| compound | space group | functional | energy of mixing from In3BP3Sb and Ga3BP3Sb in the Amm2 structure [meV/atom] |
|---|---|---|---|
| orthorhombic InGa2BP3Sb | Amm2 | AM05 | 1.067 |